Computed values

Within r2SCAN+U, MgAl2TiO6 (R3) is found to have a calculated minimum vertical gap between the valence and conduction bands of 4.04 eV.
Within HSE06 hybrid DFT, LiAuGa₂Te₄ (I4̄2m) is found to have a calculated minimum vertical gap between the valence and conduction bands of 0.94 eV.
Te₈S (C2) was studied in HSE06 hybrid DFT, where its calculated minimum vertical gap between the valence and conduction bands equals 1.43 eV, its volumetric mass density equals 5.37 g/cm^3 and its ΔE vs. competing phases equals 22 meV/atom.
Within HSE06 hybrid DFT, Tl₄CdZn₅Te₈ (C2) is found to have a calculated minimum vertical gap between the valence and conduction bands of 1.93 eV.
Cs₄Hf₃O₇(O₂) (P1̄) was studied in r2SCAN meta-GGA, where its calculated minimum vertical gap between the valence and conduction bands equals 4.14 eV.
Within HSE06 hybrid DFT, Ba₂LaAgHf₄O₁₂ (Pm) is found to have a calculated minimum vertical gap between the valence and conduction bands of 5.11 eV.
Hg₂CdSeS₂ (Cmc2₁) was studied in HSE06 hybrid DFT, where its calculated minimum vertical gap between the valence and conduction bands equals 0.83 eV and its calculated Eg (with SOC) equals 0.79 eV.
Within HSE06+D3, NaBiTeSe (R3m) is found to have a calculated minimum vertical gap between the valence and conduction bands of 1.95 eV, a volumetric mass density of 6.61 g/cm^3 and a ΔE vs. competing phases of 5 meV/atom.
Cs₄RbInPb₈ (R3̄m) was studied in HSE06 hybrid DFT, where its calculated minimum vertical gap between the valence and conduction bands equals 0.69 eV and its calculated Eg (with SOC) equals 0.75 eV.
Within HSE06 hybrid DFT, Zn11Se10 (P-4m2) is found to have a calculated minimum vertical gap between the valence and conduction bands of 2.14 eV.
Within HSE06 hybrid DFT, SrCaAgInAs₂H₂ (Pmna) is found to have a calculated minimum vertical gap between the valence and conduction bands of 1.58 eV.
Within HSE06 hybrid DFT, LiBe₂InTe₄ (I4̄) is found to have a calculated minimum vertical gap between the valence and conduction bands of 2.06 eV.
Si₁₀C₉ (C222) was studied in HSE06 hybrid DFT, where its calculated minimum vertical gap between the valence and conduction bands equals 2.43 eV.
Within HSE06 hybrid DFT, γ-GeTe (Pnma) is found to have a calculated minimum vertical gap between the valence and conduction bands of 0.53 eV.
AgCu2AsS4 (I-42m) was studied in HSE06 hybrid DFT, where its calculated minimum vertical gap between the valence and conduction bands equals 1.46 eV, its volumetric mass density equals 4.60 g/cm^3 and its ΔE vs. competing phases equals 0 meV/atom.
Within HSE06 hybrid DFT, BiScS₃ (P2₁/m) is found to have a calculated minimum vertical gap between the valence and conduction bands of 2.04 eV.
Os₂PoTe₃ (R3̄) was studied in HSE06 hybrid DFT, where its calculated minimum vertical gap between the valence and conduction bands equals 0.39 eV.
Within HSE06 hybrid DFT, Li₂Ca(O₂)₂ (C2/m) is found to have a calculated minimum vertical gap between the valence and conduction bands of 4.99 eV.
Within HSE06 hybrid DFT, π-GdBO₃ (C2/c) is found to have a calculated minimum vertical gap between the valence and conduction bands of 7.01 eV and a calculated Eg (with SOC) of 6.83 eV.
beta-As₂Te₃ (R3̄m) was studied in HSE06 hybrid DFT, where its calculated minimum vertical gap between the valence and conduction bands equals 0.56 eV. Measurements on As2Te3 (C2/m) find a band gap of 1.0 eV (298 K).
Within HSE06 hybrid DFT, KCaH₃ (Pnma) is found to have a calculated minimum vertical gap between the valence and conduction bands of 4.52 eV.
Zn₂AlTaN₄ (Pc) was studied in HSE06 hybrid DFT, where its calculated minimum vertical gap between the valence and conduction bands equals 4.53 eV, its volumetric mass density equals 6.80 g/cm^3 and its ΔE vs. competing phases equals -12 meV/atom.
NaCoPtO₄ (P4₁22) was studied in HSE06 hybrid DFT, where its calculated minimum vertical gap between the valence and conduction bands equals 3.69 eV.
Cd4ZnGe2Te7 (P3m1) was studied in r2SCAN meta-GGA, where its calculated minimum vertical gap between the valence and conduction bands equals 1.22 eV.
Ba₆Sn₂NBr (R3̄) was studied in HSE06 hybrid DFT, where its calculated minimum vertical gap between the valence and conduction bands equals 0.78 eV.
Within HSE06 hybrid DFT, As₃Cl₇ (P1̄) is found to have a calculated minimum vertical gap between the valence and conduction bands of 2.68 eV.
SnWO₄ (C2/c) was studied in HSE06 hybrid DFT, where its calculated minimum vertical gap between the valence and conduction bands equals 3.24 eV and its calculated Eg (with SOC) equals 3.10 eV. Measurements on SnWO4 (β, P213) find an optical gap of 2.91 eV (powder, microcubes) and a band gap of 2.7 eV (approximate).
ZrSnO4 (R-3m) was studied in HSE06 hybrid DFT, where its calculated minimum vertical gap between the valence and conduction bands equals 3.75 eV and its calculated Eg (with SOC) equals 3.65 eV.
Within HSE06 hybrid DFT, ZnAl₂GeSb₄ (I4̄2m) is found to have a calculated minimum vertical gap between the valence and conduction bands of 1.04 eV.
K₄Ca(CN₂)₃ (R3̄m) was studied in HSE06 hybrid DFT, where its calculated minimum vertical gap between the valence and conduction bands equals 4.62 eV.
Within HSE06 hybrid DFT, RbPrZnS3 (Pnma) (remark: 4f levels left out) is found to have a calculated minimum vertical gap between the valence and conduction bands of 3.12 eV.
Pt4Ge3Sb2Te3 (P1) was studied in HSE06 hybrid DFT, where its calculated minimum vertical gap between the valence and conduction bands equals 0.61 eV.